First-principles data

crystal; symmetry; system; method; remark; result
Nb monomer at an A step (square microfacet) on Ir(111); -; -; transition-state theory on RPBE with r2SCAN+rVV10's prefactor; "the same calculation in r2SCAN+rVV10 missed its lab check on barriers; the prefactor is assumed, and may be tenfold off"; "push-out rate per path for descending the step at 25 °C 180 s⁻¹; push-out rate per path for descending the step at 100 °C 21000 s⁻¹; push-out rate per path for descending the step at 250 °C 4.6e+06 s⁻¹; push-out rate per path for descending the step at 400 °C 9.2e+07 s⁻¹"
gas-phase dissociative ionization e⁻ + CoCp(CO)(CNMe) → CoCp(CO) + CNMe⁺ + 2 e⁻; -; CNMe: methyl isocyanide; ωB97M-V//ωB97X-D3(BJ); "not checked against measurements; the double hybrid and the other functionals disagree"; thermochemical threshold E_th(0 K) 12.58 eV
single Si atom on suspended graphene containing a 21.8° pentagon-heptagon tilt grain boundary; -; -; HSE06-D3(BJ) on r2SCAN+rVV10 geometries; "barely checked against measurements; a lower site may be missing"; "BE at the most stable site (vs. gas-phase atom, positive if bound) 1.64 eV; deepest-site energy referenced to an adatom on the defect-free sheet -1.10 eV"
interstitial C near the interface of SiO2 on 4H-SiC(11-20); -; 1.3 Å into the amorphous SiO2 from interface 2, bonded to 1 C + 1 H + 1 O + 1 Si at charge +2, bonded to 1 O + 2 Si at charge -2; r²SCAN; "one site in one model; includes a wider rearrangement of the stack; the defect moves or rebonds away from this site; the same calculation in HSE06 missed its lab check"; "Hubbard U of the defect level, U_eff, with q = 0 as the middle charge state 3.90 eV; Hubbard U of the defect level, U_eff, with q = -1 as the middle charge state -0.55 eV"
Ni at the [11̄0] Σ19 (331) symmetric tilt GB in fcc Cu; -; dopant on Cu site, 3.59 dopant atoms/nm²; r2SCAN + Landauer transport; "this method missed its lab check on pure metals' clean boundaries; the solute hardly binds there; the solute's site lies off the boundary plane; may not be converged"; "Δγ_GB (specific resistance change from the clean GB) 0.029 fΩ m²; specific resistance 0.284 fΩ m²; mean electron reflection probability 24.7 %; ballistic Landauer conductance per unit area 0.8703 ×10¹⁵ S/m²"
WOF₄_ad on the Si termination of tetragonal WSi₂(112) already bearing Cl adatoms at an areal density of 6.4 nm⁻²; -; surface cell area 1.24 nm²; rev-vdW-DF2; "this method missed its lab check on clean surfaces; the surface itself rearranges; the layer has a lower arrangement that the search missed; may include a further rebuilding of the surface; it binds differently on the clean surface"; adsorption energy penalty vs. the clean surface (positive = weaker binding) 0.08 eV
Pca21-phase HfO₂ with calcium on 3.12% of its cation sites, 1.56% of its O sites vacant to compensate and a further 3.12% vacant without compensation; -; zero stress, single Hf₃₁CaO₆₁ SQS, homogeneous polarization switching via the tetragonal phase; LDA; not checked against measurements; "energy of the polarization-reversed state with respect to the starting state, for a fixed dopant arrangement 27.3 meV per formula unit; ½ΔP on switching, c-axis component 51.8 μC cm⁻²"
antimony-doped CdTe (F-43m) with a dopant concentration of 4.5×10²⁰ atoms/cm³ (3.12% of the tellurium replaced); -; non-SOC calculation, ordered array of charge-neutral dopants, undoped r2SCAN+rVV10 cell parameters; LAK on r2SCAN geometries; "the same calculation in HSE06 missed its lab check; the mass is rough, as the band is strongly mixed"; "optical (conductivity) effective mass of holes 0.629 m0; plasma energy E_p without background dielectric screening 0.995 eV"
amorphous indium gallium zinc oxide with an atomic ratio of In:Ga:Zn = 1:3:6; -; "Ga atom (bonded to 4 O; 3.47 Å from the defect) at interstitial H (charge -1; as a hydroxyl; nearest metals Zn at 2.2 Å, Zn at 2.4 Å, Ga at 2.4 Å, Zn at 2.7 Å and Zn at 2.8 Å)"; LAK on r2SCAN geometries; "such values missed their lab check; a learned potential made the glass; metals trap two of the electrons, and in HSE06 such forms are almost never as stable as charge +1; includes a lasting rearrangement of the glass"; ⁷¹Ga quadrupolar coupling constant C_Q 16.1 MHz
freestanding anatase (I41/amd) TiO₂ (101) slab with 6 cation layers; -; 2×1, no adsorbates, 1 Ca_Ti + 1 V_O / 39 Å², dopants in the outermost cation layer; one-shot HSE06 on r2SCAN+rVV10 orbitals and geometries; the same calculation in r2SCAN+rVV10 missed its lab check; Ca segregation energy from the middle of the slab, negative values favourable -0.959 eV per Ca
interstitial H at the (100) twin boundary in monoclinic HfO2; -; charge +1, one solute atom per 1.10 nm²; HSE06; "not checked against measurements; no finite-size charge correction"; most negative segregation energy from an interstitial site in bulk HfO₂ (negative if segregation is favoured) -0.03 eV
Ir at the Σ3 (111)[1-10] symmetric tilt grain boundary in bcc Mo; -; most stable interstitial site, one solute atom per 0.69 nm²; r²SCAN; this method missed its lab check; E_seg vs. substitutional solute in bulk Mo (E_seg < 0: segregation favored) -0.28 eV
Al replacing Ta in the TiN(001) / a-Ta₂O₅ / TiN(001) stack with 5.2 O atoms per nm² in excess; -; 10.0 angstrom from the electrode's outer atomic plane at interface no. 1, inside non-crystalline Ta₂O₅, bonding partners 7 O, 8.6×10¹³ per square centimetre; LAK; "one site in one model; includes a wider rearrangement of the stack; a lone defect's would differ; not checked against measurements"; formation energy at the electrode's Fermi level (against fcc Al and bcc Ta) 1.44 eV
zirconium oxide (ZrO₂); P4₂/nmc; (100) surface, tetragonal structure, 18.0 Å slab, relaxed in the 1×1 cell, cut between atomic planes 1.80 Å apart, with Zr and O outermost on both sides; r²SCAN; "may depend on the slab's thickness; on a k-mesh that may miss the band edges"; calculated slab band gap including surface states 3.95 eV
GaN(0001) with OH on three in four of the top Ga atoms and H₂O on the rest; -; recoil ejection of Ga(OH) from the surface, one run with Ga(OH) recoiling as a unit at an initial 11.01 eV along the outward normal, bound to the surface by 3 Ga–N bonds, its Ga starting 2.34 Å below the uppermost atom, 1.05 nm² supercell at 0 K; r2SCAN molecular dynamics; -; "rise in potential energy 151.3 fs into the simulation 8.53 eV; rise in potential energy 193.3 fs into the simulation 8.18 eV"
reaction AlCpCl2* → AlCl2* + (Cp)* on Al/Cu-terminated η2-CuAl(001) (axes b < c < a); -; -; harmonic transition-state theory on r2SCAN+rVV10//rev-vdW-DF2; the same calculation in rev-vdW-DF2 missed its lab check on barriers; "log₁₀ of the forward rate constant k_f (s⁻¹) at 200 °C 4.2; log₁₀ of the forward rate constant k_f (s⁻¹) at 300 °C 5.7; log₁₀ of the forward rate constant k_f (s⁻¹) at 400 °C 6.8; base-10 logarithm of the per-site reverse rate constant in s⁻¹ at 300 °C and unit coverages 7.0; log10 of the probability of reaction per surface impingement from the gas at 300 °C 0.0"